V2Al3 in C2/m, +1% uniaxial strain along [001] by DFT (r2SCAN) => calculated band gap 0.00 eV
monoclinic Rb₄HClBr₂ in P2/m, monoclinic, using the K₄HClBr₂ cell parameters by hybrid DFT (HSE06) => calculated band gap 5.00 eV
RuRh3Al4 in P4/mmm, on the lattice of RuCo3Al4 by HISS => calculated band gap 0.00 eV
tetragonal BSi₂As in I4̄2d, tetragonal, -0.75% (001) biaxial strain by SOGGA => calculated band gap 0.00 eV
tetragonal Mg₅CdZn₄Sn₂ in I4/mmm, tetragonal, +0.8% (001) biaxial strain by hybrid DFT (HSE06) => calculated band gap 0.00 eV
triclinic B₆N₂P₂SbAs in P1, triclinic by r2SCAN+SOC => calculated band gap 0.91 eV
cubic TiRhCu₄ in F4̄3m, cubic by hybrid DFT (HSE06) => calculated band gap 0.00 eV
orthorhombic CsRbAu₂Se₂ in Amm2, orthorhombic by DFT (r2SCAN) => calculated band gap 2.07 eV
monoclinic K₂H₂Se in C2/c, monoclinic, using the K₂H₂Te cell parameters by hybrid DFT (HSE06) => calculated band gap 3.75 eV
rhombohedral ZnAlAsS in R3m, rhombohedral, +2% (101̄0) biaxial strain by hybrid DFT (HSE06) => calculated band gap 2.00 eV
rhombohedral InAlO₃ in R3c, rhombohedral, using the BiAlO₃ cell parameters by DD-RSH-CAM => calculated band gap 4.50 eV
tetragonal BeHgGe₂P₄ in I4̄, tetragonal by HISS => calculated band gap 1.92 eV